First-principles data

O_i in a-InGaZnO₄, site average; HSE06 (remark: a learned potential made the glass; not checked against measurements, and a related check on crystals missed; the RPA puts such levels lower in energy); transition level (0/-2) below E_c: 1.01 eV